{"formula": "SrSbNO₂", "sg": "Ima2", "xc": "revPBE0", "calculated direct gap Eg,dir [eV]": 2.124}
{"formula": "Mg₂YNbO₆ (magnesium yttrium niobium oxide)", "sg": "R3", "xc": "B1WC", "calculated direct gap Eg,dir [eV]": 5.298}
{"formula": "CuNCO", "sg": "Cmcm", "xc": "r2SCAN+D3(BJ)", "calculated direct gap Eg,dir [eV]": 2.110}
{"formula": "ScGaAl₂O₆ (scandium gallium aluminum oxide)", "sg": "R3m", "xc": "GW (G0W0@r2SCAN)", "calculated direct gap Eg,dir [eV]": 5.486}